Q: What does HSE06 hybrid DFT give for the (001) surface of CuCo2As2O8 in P-1 (12.4 Å film)?
A: The electron affinity (EA) is 5.22 eV.

Task: estimate the DFT (PBEsol) result for a (010)-oriented surface of tantalum tin oxide (Ta<sub>2</sub>SnO<sub>6</sub>) in C2/m, No. 12 (5.8 Å thick layer).
Answer: electron affinity (EA) 3.15 eV

Task: estimate the r2SCAN meta-GGA result for a (001)-oriented surface of gallium aluminum nitride (Ga<sub>2</sub>Al<sub>3</sub>N<sub>5</sub>) in I4/mmm, No. 139 (10.3 Å thick layer).
Answer: electron affinity (EA) 1.96 eV

Task: estimate the DFT-LDA result for a sheet of GeS (remark: doubtful).
Answer: electron affinity (EA) 4.32 eV

Task: estimate the DFT-LDA result for a (110)-oriented surface of Ga<sub>2</sub>AsBi in I-42d, No. 122 (19.1 Å thick layer).
Answer: electron affinity (EA) 4.48 eV

Task: estimate the HISS+SOC result for a (100)-oriented surface of Zn<sub>3</sub>SSe<sub>2</sub> in I-4m2, No. 119 (7.8 Å thick layer).
Answer: electron affinity (EA) 3.28 eV

Q: What does r2SCAN meta-GGA give for a (010)-oriented surface of lithium aluminum gallium oxide (Li<sub>3</sub>AlGa<sub>2</sub>O<sub>6</sub>) in Cm, No. 8 (4.6 Å thick layer)?
A: The electron affinity (EA) is 3.56 eV.

Q: What does HSE06 hybrid DFT give for a (010)-oriented surface of magnesium cadmium selenide (MgCd<sub>4</sub>Se<sub>5</sub>) in Cm, No. 8 (6.4 Å thick layer)?
A: The electron affinity (EA) is 3.71 eV.

Q: What does HSE06 hybrid DFT give for the (100) surface of Sr2CuOsO6 in I4/m (8.0 Å film)?
A: The electron affinity (EA) is 4.22 eV.

Task: estimate the DFT-LDA result for a (010)-oriented surface of Ca<sub>2</sub>ScSbO<sub>6</sub> in P2<sub>1</sub>/c, No. 14 (11.3 Å thick layer).
Answer: electron affinity (EA) 3.96 eV

Q: What does HSE12 give for a (11-20)-oriented surface of In<sub>5</sub>N<sub>4</sub>P in R3m, No. 160 (5.4 Å thick layer)?
A: The electron affinity (EA) is 4.30 eV.

Q: What does r2SCAN meta-GGA give for the (11-20) surface of In4AlAs3Sb2 in R3m (4.4 Å film)?
A: The electron affinity (EA) is 3.59 eV.

Q: What does HSEsol give for a sheet of zirconium titanium tin selenide (ZrTi<sub>2</sub>SnSe<sub>8</sub>)?
A: The electron affinity (EA) is 5.62 eV.

Q: What does DFT (PBEsol) give for a (100)-oriented surface of CuHg<sub>2</sub>BS<sub>4</sub> in I-4, No. 82 (5.4 Å thick layer)?
A: The electron affinity (EA) is 3.69 eV.

Task: estimate the r2SCAN+rVV10 result for the (100) surface of YCuSTe in P21/c (12.4 Å film).
Answer: electron affinity (EA) 3.56 eV

Q: What does r2SCAN+SOC give for a (010)-oriented surface of Rb<sub>2</sub>CdSbH in P2<sub>1</sub>/m, No. 11 (7.1 Å thick layer)?
A: The electron affinity (EA) is 1.61 eV.

Q: What does DFT (PBEsol) give for the (010) surface of ScIn3S6 in P21/m (5.7 Å film)?
A: The electron affinity (EA) is 5.15 eV.

Q: What does PBEsol+D3(BJ) give for the (100) surface of K2CN2 in C2/m (10.9 Å film)?
A: The electron affinity (EA) is 1.26 eV.

Q: What does HSE06 hybrid DFT give for a (100) film of cadmium zinc sulfide (Cd<sub>3</sub>Zn<sub>2</sub>S<sub>5</sub>) (~8 Å thick ({110} of the parent cubic lattice), outermost S replaced by O)?
A: The electron affinity (EA) is 4.06 eV.

Task: estimate the r2SCAN meta-GGA result for a (100)-oriented surface of Cd<sub>2</sub>SeTe in P4/nmm, No. 129 (4.2 Å thick layer).
Answer: electron affinity (EA) 3.99 eV

Q: What does optPBE-vdW give for a (11-20)-oriented surface of strontium copper antimonide (SrCuSb) in P6<sub>3</sub>/mmc, No. 194 (6.7 Å thick layer)?
A: The electron affinity (EA) is 3.68 eV.

Task: estimate the r2SCAN meta-GGA result for the (110) surface of Ge3C2 in Imm2 (8.1 Å film).
Answer: electron affinity (EA) 4.60 eV

Task: estimate the r2SCAN meta-GGA result for a (010)-oriented surface of Cs<sub>2</sub>CaClI<sub>3</sub> in Immm, No. 71 (12.1 Å thick layer).
Answer: electron affinity (EA) 1.26 eV

Q: What does WC give for a sheet of Hf<sub>2</sub>SnS<sub>4</sub>Se<sub>2</sub> in Cm, No. 8 (1 monolayer) (remark: doubtful)?
A: The electron affinity (EA) is 5.40 eV.

Q: What does r2SCAN meta-GGA give for a (010)-oriented surface of Ga<sub>2</sub>PSb in Cm, No. 8 (4.1 Å thick layer)?
A: The electron affinity (EA) is 3.66 eV.

Q: What does DFT (PBEsol) give for a sheet of BiSF (remark: doubtful)?
A: The electron affinity (EA) is 4.99 eV.

Q: What does r2SCAN+D3(BJ) give for a (110)-oriented surface of Bi<sub>2</sub>Ge<sub>2</sub>O<sub>7</sub> in C2/m, No. 12 (17.0 Å thick layer)?
A: The electron affinity (EA) is 3.67 eV.

Task: estimate the r2SCAN+D3(BJ)-ATM result for a neutral Sc vacancy in a sheet of ScSeCl (36-atom cell) (remark: doubtful).
Answer: electron affinity (EA) 6.48 eV

Q: What does MS-B86bl give for a (010)-oriented surface of AgSbSe in Pnma, No. 62 (6.4 Å thick layer)?
A: The electron affinity (EA) is 3.98 eV.

Q: What does r2SCAN-L give for a (11-20)-oriented surface of lithium calcium gallium fluoride (LiCaGaF<sub>6</sub>) in P312, No. 149 (5.1 Å thick layer)?
A: The electron affinity (EA) is 2.59 eV.

Q: What does vdW-DF give for a sheet of Re<sub>2</sub>STe<sub>3</sub> in P-1, No. 2 (2-layer-thick film)?
A: The electron affinity (EA) is 3.95 eV.

Task: estimate the HSEsol result for a (110)-oriented surface of In<sub>2</sub>AsSb in Pmc2<sub>1</sub>, No. 26 (15.4 Å thick layer).
Answer: electron affinity (EA) 4.21 eV